According to vdW-DF-cx, In4Al3P6Sb (R3m, no. 160) (remark: doubtful: it includes the strain energy of another functional's geometry) has an enthalpy of formation of -0.28 eV per atom.

At the PET-OMat-S (machine-learned potential) level, Ca2Cu3AlGa4 (P-4m2) shows a bulk elastic modulus of 66 GPa.

According to HSE, Ga4NP2As (Pmm2, no. 25) has a D_calc of 4.864 g/cm3, an average nearest-neighbour interatomic distance of 2.253 angstrom, a unit-cell parameter a of 3.746 angstrom, a lattice constant b of 3.745 angstrom, a c of 10.46 angstrom and a mean first-shell distance ⟨R⟩ for the Ga site of 2.266 angstrom.

At the MACE-MPA-0 (machine-learned potential) level, Cd2Hg3S3Se2 (R-3m, no. 166) shows an enthalpy of formation of -0.18 eV per atom.